DFT results

We ran B3LYP-D4/C-PCM on the third intermediate in the aqueous cleavage of the Si-N bond of Si(NH2)3-NH2 (a cluster model of silicon nitride) by HF2⁻ with NH4⁺ (3 further explicit waters, etchant at 1 mol/L, its parts already together, associative path; at this point: adduct) and found that its internuclear distance of the scissile Si–N bond to the leaving group is 1.973 Å, its length of the new Si-F bond is 1.705 Å and its angle θ between the newly formed bond and the bond to the leaving group (LG) is 175 °.

We ran r²SCAN on a bromine interstitial ($\mathrm{Br_{i}}$) in Al (#225) (lowest-energy site, Br coordinated by 4 Al, Br from HBr with H$_{2}$ released) (remark: not checked against measurements; the small cell strains the interstitial, raising its energy) and found that its E$_{sol}$ (no ZPE) is 5.43 eV and its E$_{sol}$ (with ZPE) is 5.43 eV.

We ran HISS on Cl interstitial in an amorphous In-Zn mixed oxide (In:Zn = 1:5 by moles of metal) (site-averaged) (remark: a learned potential made the glass; not checked against measurements; a lower hop is often missed; one hop doesn't show how mobile it is) and found that its minimum hopping barrier E$_{b}$ of Cl in charge state -1 is 1.55 eV.

We ran r2SCAN+rVV10 on a 4-atom Zn cluster on the hydroxylated m-HfO$_{2}$ ($\bar{1}$11) surface, with terminal and bridging OH coverages of 2.3 and 2.3 nm⁻² (energetically preferred flat adsorption geometry) and found that its minimum Zn-Zn interatomic distance in the cluster is 2.54 Å, its minimum distance to surface O atoms is 2.10 Å, its cluster net charge from Bader analysis is 0.34 e, its net Hirshfeld spin moment of the cluster is 0.0 μ_B and its adhesion energy relative to the free cluster frozen in its supported geometry (positive = bound) is 2.21 eV.